DFT results

Mg3Ca [No. 221] | DFT (LDA) | density of states within about 0.2 eV of the Fermi level 0.636 states/eV per atom | mean Fermi velocity 7.098 10⁵ m/s
AgAuSn [No. 166] | DFT-PBEsol | density of states within about 0.2 eV of the Fermi level 0.302 states/eV per atom | shear modulus (Hill average) 18.84 GPa | Young's modulus (Hill average) 52.55 GPa | Drude plasma energy (mean over directions) 5.630 eV | Drude plasma energy (in the basal plane) 6.093 eV | Drude plasma energy (along c) 4.567 eV
famatinite Cu3SbS4 | SCAN+rVV10 | density of states within about 0.2 eV of the Fermi level 0.167 states/eV per atom
Ru2Pt3Ag [No. 123] | DFT-HSE06 | density of states within about 0.2 eV of the Fermi level 0.724 states/eV per atom | shear modulus (Hill average) 106.9 GPa | Young's modulus (Hill average) 278.6 GPa | elastic constant C11 451.7 GPa | elastic constant C12 127.5 GPa | elastic constant C13 167.8 GPa
SrMg3Cd2 [P6/mmm] | DFT-PBEsol | density of states within about 0.2 eV of the Fermi level 0.532 states/eV per atom | shear modulus (Hill average) 19.45 GPa | Young's modulus (Hill average) 49.70 GPa | elastic constant C11 54.28 GPa | elastic constant C12 27.84 GPa | elastic constant C13 22.99 GPa
MgZrIrCu [No. 216] | DFT-HSE06 | density of states within about 0.2 eV of the Fermi level 0.475 states/eV per atom | mean Fermi velocity 5.298 10⁵ m/s | shear modulus (Hill average) 47.21 GPa | Young's modulus (Hill average) 127.6 GPa | elastic constant C11 179.6 GPa | elastic constant C12 125.5 GPa
Sc4P3Se [I4/mmm] | vdW-DF | density of states within about 0.2 eV of the Fermi level 0.249 states/eV per atom
WAlB4 [No. 191] | DFT-HSE06 | density of states within about 0.2 eV of the Fermi level 0.250 states/eV per atom | shear modulus (Hill average) 119.8 GPa | Young's modulus (Hill average) 310.3 GPa | elastic constant C11 586.4 GPa | elastic constant C12 205.4 GPa | elastic constant C13 74.50 GPa
ZrZn2 [No. 194] | DFT-HSE06 | density of states within about 0.2 eV of the Fermi level 0.274 states/eV per atom
Nb2Cu3 [No. 71], using the Nb2Pd3 cell parameters | DFT-r2SCAN | density of states within about 0.2 eV of the Fermi level 0.769 states/eV per atom
WPt3 [No. 221], using the WNi3 cell parameters | HISS | density of states within about 0.2 eV of the Fermi level 0.951 states/eV per atom | mean Fermi velocity 4.538 10⁵ m/s
La7In [No. 225] | DFT (LDA) | density of states within about 0.2 eV of the Fermi level 1.279 states/eV per atom
VPd7 [No. 139], uniaxial strain ε = +2% along [110] | rVV10 | density of states within about 0.2 eV of the Fermi level 1.024 states/eV per atom
Eu4CdSTe4 [No. 160] | DFT-r2SCAN | density of states within about 0.2 eV of the Fermi level 1.158 states/eV per atom | spin polarisation near the Fermi level 99.92 % | largest spin moment on one atom 6.934 μB
YRu2Ga2B [P4/mmm] | DFT-r2SCAN | density of states within about 0.2 eV of the Fermi level 0.302 states/eV per atom | Drude plasma energy (mean over directions) 3.352 eV | Drude plasma energy (in the basal plane) 3.330 eV | Drude plasma energy (along c) 3.396 eV | resistivity times mean free path, ρλ (mean over directions) 23.11 10⁻¹⁶ Ω m² | resistivity times mean free path, ρλ (in the basal plane) 21.36 10⁻¹⁶ Ω m²
HgS [Fm-3m], on the lattice of PbS | DFT-PBEsol | density of states within about 0.2 eV of the Fermi level 0.628 states/eV per atom | mean Fermi velocity 4.409 10⁵ m/s
MgRu2ZnGa2 [No. 164] | BEEF-vdW | density of states within about 0.2 eV of the Fermi level 0.498 states/eV per atom
Ti2Rh2Co3Ni [No. 69], uniaxial strain ε = -1.2% along [001] | HISS | density of states within about 0.2 eV of the Fermi level 0.260 states/eV per atom | energy relative to the unstrained cell 1.539 meV/atom | uniaxial stress, positive in tension -3.023 GPa
TaIr3Al2 [No. 123] | DFT-PBEsol | density of states within about 0.2 eV of the Fermi level 0.260 states/eV per atom | shear modulus (Hill average) 144.3 GPa | Young's modulus (Hill average) 366.9 GPa | elastic constant C11 475.6 GPa | elastic constant C12 144.6 GPa | elastic constant C13 187.3 GPa
In3Al2NAs4 [No. 160] | DFT-PBEsol | density of states within about 0.2 eV of the Fermi level 0.075 states/eV per atom
Li3ScBi2 [No. 164] | DFT (LDA) | density of states within about 0.2 eV of the Fermi level 0.174 states/eV per atom
InTi2C [No. 160] | rev-vdW-DF2 | density of states within about 0.2 eV of the Fermi level 0.335 states/eV per atom | mean Fermi velocity 4.152 10⁵ m/s
ordered Hf0.5Ti0.5B2 [No. 47] | r2SCAN+SOC | density of states within about 0.2 eV of the Fermi level 0.115 states/eV per atom
Hf3Si2 [P4/mbm], +1% biaxial strain in the (001) plane | DFT-HSE06 | density of states within about 0.2 eV of the Fermi level 0.511 states/eV per atom | energy relative to the unstrained cell 3.350 meV/atom | mean in-plane stress, positive in tension 2.769 GPa
L12 TiPd3 | DFT-r2SCAN | density of states within about 0.2 eV of the Fermi level 0.511 states/eV per atom | mean Fermi velocity 2.264 10⁵ m/s
Ti2ReB2 [No. 127] | DFT-r2SCAN | density of states within about 0.2 eV of the Fermi level 0.240 states/eV per atom
RaNiBr6 [No. 166] | SCAN | density of states within about 0.2 eV of the Fermi level 0.333 states/eV per atom
SrCaPtAl [No. 160] | mBEEF | density of states within about 0.2 eV of the Fermi level 0.707 states/eV per atom | mean Fermi velocity 4.643 10⁵ m/s
LiAg2Al [No. 225], using the YAg2Al cell parameters | optB88-vdW | density of states within about 0.2 eV of the Fermi level 0.332 states/eV per atom | mean Fermi velocity 10.70 10⁵ m/s
Ti2CGe MAX phase [No. 194], +1.5% (10-10) biaxial strain, out-of-plane dimension fixed | DFT-HSE06 | density of states within about 0.2 eV of the Fermi level 0.302 states/eV per atom | energy relative to the unstrained cell 7.796 meV/atom | mean in-plane stress, positive in tension 6.120 GPa
ordered GeSe0.5Te0.5 [No. 122] | r2SCAN+SOC | density of states within about 0.2 eV of the Fermi level 0.416 states/eV per atom
Ir5Tl [No. 65] | DFT-HSE06 | density of states within about 0.2 eV of the Fermi level 0.688 states/eV per atom